Calculated properties

According to r2SCAN, cubic Li₂PtH₆ (Fm-3m) (uniaxial [110] strain of +1%) has a volume of 8.2 Å³/atom.
According to mTASK, monoclinic CsFeI₂Br (C2/m) (up-up-down spin configuration) has a net magnetic moment of 0.27 μB/atom.
At the PET-MAD-S 1.6+D3(BJ) (machine-learned potential) level, AlVO4 (I41/amd) shows an elastic constant C44 of 115.7 GPa and a Poisson's ratio (Hill average) of 0.354.
At the MACE-MPA-0 (machine-learned potential) level, tetragonal PtNi₂Si₆ (I4/mmm) shows a bulk modulus of 149 GPa.